Computed values

According to PBEsol, As_Sb in SrCuSb in P63/mmc (1 in 8) has a density of states within about 0.4 eV of the Fermi level of 0.243 states/eV per atom. At the PBE level, In_Si in Li4Rh2HgSi in R3m (1 in 4) shows a density of states within about 0.4 eV of the Fermi level of 0.363 states/eV per atom. According to optB88-vdW, Sb_W in WVS2Se2 in P3m1 (1 in 4) has a density of states within about 0.4 eV of the Fermi level of 0.483 states/eV per atom, a spin polarisation near the Fermi level of -15.31 %, a net spin moment of the cell of 2.494 μB and a largest spin moment on one atom of 0.663 μB. At the PBE+D3(BJ) level, a neutral Ti interstitial in 1T-TiSe2 in P-3m1 (27-atom cell) shows a density of states within about 0.4 eV of the Fermi level of 0.457 states/eV per atom. At the PBE level, ordered Si0.5Ge0.125Sn0.375 in Pmm2 shows a density of states within about 0.4 eV of the Fermi level of 0.087 states/eV per atom. At the r2SCAN+D3(BJ) level, N_S (site 1 of 4) in TaMo3S8 in P-6m2 (12.5% N) shows a density of states within about 0.4 eV of the Fermi level of 0.060 states/eV per atom. According to r2SCAN, a neutral Zr vacancy in Zr2TaC3 in P-3m1 (24-atom cell) has a density of states within about 0.4 eV of the Fermi level of 0.268 states/eV per atom. According to r2SCAN+rVV10, IrWO5 in Amm2 has a density of states within about 0.4 eV of the Fermi level of 0.250 states/eV per atom. According to LDA, Pb_Hf in ordered Hf0.25Zr0.25Ti0.5N in Cmmm (1 in 4) has a density of states within about 0.4 eV of the Fermi level of 0.409 states/eV per atom. At the PBE level, Ti4Ni4SnGeSi2 in Pm shows a density of states within about 0.4 eV of the Fermi level of 0.586 states/eV per atom and an energy of mixing from Ti2Ni2GeSi and Ti2Ni2SnSi in the Pmn21 structure of 13.67 meV/atom. At the PBEsol level, neutral Hf_Ti in ordered Hf0.5Ti0.5N in Pmmn (32-atom cell) shows a density of states within about 0.4 eV of the Fermi level of 0.336 states/eV per atom. At the PBE level, V3MoCo4Si4 in P-43m (remark: doubtful) shows a density of states within about 0.4 eV of the Fermi level of 0.434 states/eV per atom.